Calculated properties

PET-MAD-S 1.6 (machine-learned potential) gives ZnPb3S3Te (R3m, no. 160) a formation energy of -0.59 eV per atom.